Computed values

HSE06 gives rocksaline MgMoN₂(11-20) surface (film thickness 7.2 Å) a calculated smallest direct gap of 0.765 eV.